Sc3Pt2 (space group No. 164)
functional: DFT (r2SCAN)
ΔE_f: -1.18 eV atom⁻¹

YScPd (space group No. 62)
functional: MACE-MPA-0 (machine-learned potential)
ΔE_f: -0.66 eV atom⁻¹

Ta3Ru2Al (space group P4/mmm)
functional: DFT-PBEsol
ΔE_f: -0.23 eV atom⁻¹

β′-Mg9Si5
functional: rSCAN
remark: doubtful: it includes the strain energy of another functional's geometry
ΔE_f: -0.15 eV atom⁻¹